We ran optB88-vdW//rev-vdW-DF2 on the reaction Al(N(CH3)2)2* → Al(N(CH3)2)* + N(CH3)2* on Al-terminated θ-CuAl2(001) (remark: the same calculation in rev-vdW-DF2 missed its lab check; the surface itself rearranges) and found that its Ea from the adsorbed reactant is 0.78 eV.
We ran PBE0-D3(BJ)//ωB97X-D3(BJ) on dissociative electron attachment to gas-phase ClF5 yielding ClF4⁻ + F (remark: not checked against measurements) and found that its minimum energy thermochemically required for the reaction at 0 K is -3.53 eV.
When ZrO2:Lu,Nb (12.5 and 12.5 cat%, respectively) in the monoclinic P21/c phase (stress-free, one quasi-random Zr24Lu4Nb4O64 cell) is calculated with LDA (remark: not checked against measurements), the pseudocubic lattice parameter, shortest axis is 5.077 Å, the bpc (apc ≤ bpc ≤ cpc) is 5.182 Å and the largest of the three pseudocubic cell lengths is 5.229 Å.
When the recoil ejection of Cl from the surface of Si(100)-(2×1):H surface (one H per dimer atom) after substitution of Cl for H at 3.4 sites/nm² (kick along the outward normal to the Cl atom, which has 1 Cl-Si bond to the surface and is outermost, 1.18 nm² cell at 0 K) is calculated with r2SCAN molecular dynamics (remark: this method missed its lab check on differences between elements' cohesive energies; from the kinematics of one elastic head-on hit from behind, so not a sputtering threshold), the minimum He ion energy needed to transfer the threshold recoil energy is 13.6 eV, the minimum Ne ion energy needed to transfer the threshold recoil energy is 5.37 eV, the minimum Ar ion energy needed to transfer the threshold recoil energy is 4.98 eV, the minimum Kr ion energy needed to transfer the threshold recoil energy is 5.94 eV, the minimum Xe ion energy needed to transfer the threshold recoil energy is 7.42 eV and the threshold incident electron energy Eth for knock-on ejection is 74.8 keV.
When (cyclopentadienyl)tris(dimethylamido)hafnium adsorbed on a full inhibitor layer of trimethoxy(propyl)silane (bound by Si(nPr)(OMe)3 + H* → SiC5H13O2* + CH4O; 2.5 per nm²) on OH-terminated amorphous HfO2 (6.7 OH nm⁻²) (1.19 nm² cell, gas at 10 Pa) is calculated with transition-state theory on r2SCAN+rVV10 (remark: not checked against measurements; one patch of a glass that a learned potential made; with estimated vibrations), the base-10 logarithm of the equilibrium fractional coverage of the intact adsorbate at 250 °C, without reactions is -9.2.
We ran detailed balance with unit sticking on RPBE//rev-vdW-DF2 on SiBr2Cl2 adsorbed on the (110) facet of tetragonal-phase MoSi2 terminated by molybdenum and silicon (remark: the same calculation in rev-vdW-DF2 missed its lab check on binding energies) and found that its desorption rate constant at 200 °C, log10(k/s⁻¹) is 9.4, its desorption rate constant at 300 °C, log10(k/s⁻¹) is 10.7 and its desorption rate constant at 400 °C, log10(k/s⁻¹) is 11.5.
When the initial uptake of RuO4 with no inhibitor on clean W(110) surface versus an a-SiO2 surface with 4.1 OH groups per nm² (precursor at 10 Pa) is calculated with transition-state theory on r2SCAN+rVV10 (no better than guessing on published processes) (remark: this method missed its lab check on sticking probabilities; first steps on ideal surfaces, not a film's selectivity; one patch of a glass that a learned potential made; the limits are for a further step that takes 1 s or no time; the slab has a lower form; this approach missed its lab check on selectivity; uptake on W(110) may be too high), the lower bound on log10(r_uptake on W(110) / r_uptake on SiO2) at 150 °C is 11.3, the lower bound on log10(r_uptake on W(110) / r_uptake on SiO2) at 250 °C is 10.0, the lower bound on log10(r_uptake on W(110) / r_uptake on SiO2) at 350 °C is 9.1, the upper limit of log10 of the uptake rate on W(110) over that on SiO2 at 150 °C is 23.4, the upper limit of log10 of the uptake rate on W(110) over that on SiO2 at 250 °C is 22.0 and the upper limit of log10 of the uptake rate on W(110) over that on SiO2 at 350 °C is 21.1.
We ran transition-state theory on rev-vdW-DF2//r2SCAN+rVV10 on the reaction O-H* + Ru(acac)2(CO)2 → O-Ru(acac)(CO)2* + Hacac (Ru(acac)2(CO)2 = bis(acetylacetonato)dicarbonylruthenium) at a full inhibitor layer of (dimethylamino)trimethylsilane (bound by SiMe3(NMe2) + H* → SiC3H9* + C2H7N; 2.8 per nm²), less one molecule per cell, on OH-terminated amorphous SiO2 (4.1 OH nm⁻²) (1.45 nm² cell, gas at 10 Pa) (remark: not checked against measurements; from a constrained structure, not a true saddle; one patch of a glass that a learned potential made; the slab has a lower form; the top may be a constrained point on the way into the layer; with estimated vibrations) and found that its log10 of the back-reaction rate constant in s⁻¹ at 250 °C is 6.0 and its lg of the reactive collision probability at the surface at 250 °C is -18.2.
When O substituting for C at the (110) antiphase boundary in CSi (F-43m) (after sliding sideways from the ideal structure, charge 0) is calculated with HSE06 on r2SCAN geometries (remark: not checked against measurements; the cell has little or no gap), the segregation energy at the site closest to the fault plane (negative = bound) is -1.823 eV.
We ran B2GP-PLYP-D3(BJ)//ωB97X-D3(BJ) on electron-impact cracking of RuCl2(OH) gas to RuCl(OH)⁺ + Cl + 2e⁻ (remark: not checked against measurements; a ground state's spin is unsure) and found that its minimum energy thermochemically required for the reaction at 0 K is 11.72 eV.
When Sn_{Mg} in B1 MgO (charge +2, no free-carrier scattering, 1e20 defects/cm³) is calculated with HSE06 (partly with r2SCAN force constants) + T-matrix and Boltzmann transport (remark: the same calculation in r2SCAN missed its lab check on dopants that give free carriers; the defect's scattering is probably a little low), the lattice contribution to thermal conductivity at room temperature including boundary scattering with Lb = 20 nm is 16.0 W m⁻¹ K⁻¹, the lattice contribution to thermal conductivity at room temperature including boundary scattering with Lb = 100 nm is 23.9 W m⁻¹ K⁻¹ and the lattice contribution to thermal conductivity at room temperature including boundary scattering with Lb = 1000 nm is 31.3 W m⁻¹ K⁻¹.
When gaseous Rh(cod)Cp (cod: 1,5-cyclooctadiene) is calculated with PBE0-D3(BJ), the electric dipole moment is 0.10 D, the energy of the highest occupied molecular orbital (HOMO) is -5.48 eV, the calculated HOMO–LUMO separation is 5.19 eV, the E_ZPE is 702.2 kJ/mol and the standard molar entropy at 298 K is 459 J/(mol K).
When an ordered monolayer of the thiol C4H10S (R-SH → RS* + ½ H2, R = butyl) on bare Ir(111) (5.24 molecules per nm², 1 per cell) is calculated with BEEF-vdW on rev-vdW-DF2 geometries (remark: not checked against measurements), the substrate work function before coating is 5.72 eV.
When the reaction Al(CH2CHCH2)(C2H5)* → Al(C2H5)* + CH2CHCH2* on Al/Ir-terminated IrAl(110) is calculated with RPBE//rev-vdW-DF2, the Ea from the adsorbed reactant is 0.27 eV.
We ran ωB97M-V/SMD//B3LYP-D4 on the second transition state in the aqueous cleavage of the Si-Si bond of SiH(SiH3)2-SiH3 (a cluster model of silicon) by water (helped by NH3) (3 further explicit waters, etchant at 1 mol/L, associative path; at this point: Si-Si breaks) and found that its Wiberg index of the scissile Si–Si bond to the leaving group is 0.34, its charge of the central Si in Knizia's intrinsic atomic orbital scheme is 0.55 e and its IAO partial charge of the leaving silicon atom is -0.14 e.
We ran scalar-relativistic CCSD(T) on an isolated pair of neutral Ne and Kr atoms (lowest electronic state found, relative to the separate atoms) (remark: the same calculation in r2SCAN missed its lab check on noble gases' repulsion below 80 eV) and found that its energy relative to the separated atoms at R = 1.6 Å is 9.081 eV, its energy relative to the separated atoms at R = 1.8 Å is 4.552 eV, its energy relative to the separated atoms at R = 2 Å is 2.211 eV, its energy relative to the separated atoms at R = 2.2 Å is 1.047 eV, its energy relative to the separated atoms at R = 2.4 Å is 0.484 eV and its energy relative to the separated atoms at R = 2.6 Å is 0.218 eV.